RPBE run on GeH₄ adsorbed on bare Ti-terminated TiN(111), coverage 1.08 per nm², reacted: split into GeH (on Ti) and 3 × H (on Ti), 3 Ge-H bonds opened (remark: may include a change of the slab's magnetic state; the slab's magnetism is unchecked) finished: shortest bond from adsorbate Ge to surface Ti = 2.61 angstrom